CH3C adlayer on the Co(0001) surface, A = 0.85 nm² by r2SCAN+rVV10//rev-vdW-DF2 (remark: not checked against measurements) → mean formation energy per adsorbate at 1.2 per nm², against CH4(g) and H2(g) 1.84 eV
a-InGaZnO4 (cooling rate 270 K/ps), Ga atom (bonded to 6 O at 1.93 to 2.16 Å), defect-free, melt-quenched sample 1 by DFT-r2SCAN (remark: such values missed their lab check; a learned potential made the glass) → ⁷¹Ga quadrupolar coupling constant C_Q 5.7 MHz, ηQ 0.83
polar orthorhombic (Pca21) Hf0.5Zr0.5O2 with Ti on 6.25% of the cation sites, (111) film at +2% biaxial strain, one quasi-random Hf15Zr15Ti2O64 cell by DFT (LDA) (remark: not checked against measurements) → cell parameter a 5.239 Å, unit-cell parameter b 5.015 Å, c 5.026 Å
polar orthorhombic Pca2_1 phase of ZrO2 with 12.5% of its cations replaced by Y plane by plane in adjacent planes normal to its a axis and 3.12% of its O sites vacant for charge compensation, zero stress, Zr28Y4O62 supercell, homogeneous polarization switching via the tetragonal phase by DFT (LDA) (remark: not checked against measurements; the polar phase is strongly distorted; includes an atom's hop to another site) → transition-state energy for polarization switching, relative to the initial polar state 6.8 meV per formula unit, ΔE between final and initial polarization states, E_final − E_initial, with dopants kept on their original sites 0.0 meV per formula unit
N on O's site in amorphous In-Ga-Zn oxide (In:Ga:Zn = 2:1:2), at an O site originally bonded to Zn at 1.93 Å, Zn at 1.93 Å, In at 2.16 Å, In at 2.22 Å by HISS (remark: a learned potential made the glass; not checked against measurements, and a related check on crystals missed; one site in one model) → incorporation energy of ½N2 into the O vacancy (initial charge 0, final charge -1, Fermi energy at the CBM, negative if exothermic) -0.66 eV, incorporation energy of ½N2 into the O vacancy (initial charge +2, final charge -1, Fermi energy at the CBM, negative if exothermic) -1.82 eV
ScRu2 [P63/mmc], r2SCAN structure by r2SCAN + Boltzmann transport with a constant mean free path (remark: this method missed its lab check; a component's sign depends on the scattering that is assumed; so anisotropic that a polycrystal's value can lie far from the mean) → ordinary RH (B ∥ a, B → 0, 295 K) 2.16 ×10⁻¹⁰ m³/C, RH (ordinary, B → 0, B ∥ c, T = 295 K, negative if electron-like) -1.23 ×10⁻¹⁰ m³/C, ordinary RH at 295 K (low-field limit, directional average, negative if electron-like) 1.03 ×10⁻¹⁰ m³/C
hexagonal La2O3 [P-3m1], vacancy of O, on the O site with 4 La neighbours at a mean 2.39 Å, net spin 1 μB at charge -1 and 2 μB at charge -2, in a metastable form at charge -1 by DFT-HSE06 (remark: one charge is never the lowest (negative U); the spin is unsure; such barriers missed their lab check, and real ones can be far lower) → electron capture barrier Eb (classical, CCD, initial charge state q = -1) 0.04 eV, Marcus activation energy for electron capture by the defect in charge state -1 0.03 eV
otherwise H-terminated Si(110), reaction PH3(g) → PH2* + H* (dissociative adsorption; PH2 goes to the Si atom and H to the Ge atom) at two bonded surface atoms (bare Si and bare Ge), surface supercell of 1.25 nm² by r2SCAN+rVV10 (remark: not checked against measurements) → E_ads before reaction (negative = bound) -1.12 eV, reaction energy with the separated reactants as the zero of energy, to the product -2.01 eV
the gas-phase dissociation ZnCl(NH2) → ZnCl + NH2 by B2GP-PLYP-D3(BJ)//ωB97X-D3(BJ) (remark: not checked against measurements) → BDE at 0 K 3.46 eV
slab model of the tetragonal ZrO2 (101) surface (P42/nmc, free-standing, 5 cation layers), orientation given for a 3.6 × 3.6 × 5.2 Å bulk cell, top and bottom each with 2 × (O exchanged for 2 F) per 45 Å² by r2SCAN+rVV10 (remark: not checked against measurements; the k-mesh can miss a band edge) → electron affinity E_vac − EC (bulk EC, avg. of both faces) 4.51 eV
monoclinic HfO2(001) on amorphous SiO2, O atom (bonded to 1 H at 0.96 Å and 2 Hf at 2.05 to 2.25 Å; bonded to the added H; 0.3 Å into the monoclinic HfO2 from the interface) at an O vacancy with added 2 H (charge +2; 0.1 Å into the monoclinic HfO2 from the interface) in a stack by r2SCAN ΔSCF on HSE06 geometries (remark: atoms' shifts narrowly missed their lab check; one small model of the interface) → O 1s binding energy shift with respect to the same atom without the defect 3.11 eV
CHCHCHCHCHCC(a) → CCHCHCHCHCC(a) + H(a) on the Mo(110) facet by harmonic transition-state theory on optB88-vdW//rev-vdW-DF2 (remark: the same calculation in rev-vdW-DF2 missed its lab check on barriers) → lg(k_fwd/s⁻¹) at 200 °C 8.0, lg(k_fwd/s⁻¹) at 300 °C 8.9, lg(k_fwd/s⁻¹) at 400 °C 9.5, log₁₀(k_−1/s⁻¹), reverse step, per site with θ = 1 for each reacting adsorbate, T = 300 °C 5.5
amorphous In-Ga-Zn oxide (In:Ga:Zn = 2:2:1), O atom (bonded to 1 In and 2 Ga; 2.80 Å from the defect) at interstitial H (charge -1; as H on metal; nearest metals In at 1.9 Å, In at 2.0 Å, Ga at 2.8 Å, Ga at 3.0 Å and In at 3.3 Å) by HSE06 on r2SCAN geometries (remark: such values missed their lab check; a learned potential made the glass; usually not the lowest form at this charge) → ¹⁷O quadrupole coupling constant (C_Q) 5.07 MHz
Zr2InC MAX phase, at the r2SCAN equilibrium geometry by r2SCAN with spin–orbit coupling → resistivity–mean free path product for transport along a, constant-λ approximation 16.1 ×10⁻¹⁶ Ω m², resistivity–mean free path product for transport along c, constant-λ approximation 80.4 ×10⁻¹⁶ Ω m², ρ0λ from the directionally averaged conductivity in the constant-mean-free-path approximation 21.9 ×10⁻¹⁶ Ω m²
In2O3 (amorphous), O atom (bonded to 4 In at 2.13 to 2.29 Å), defect-free, melt-quenched sample 1 by LAK on r2SCAN geometries (remark: such values missed their lab check; a learned potential made the glass) → ¹⁷O quadrupole coupling constant (C_Q) 2.41 MHz
gaseous Ir(acac)2, name: bis(acetylacetonato)iridium by ωB97X-D3(BJ) → zero-point vibrational energy 6.216 eV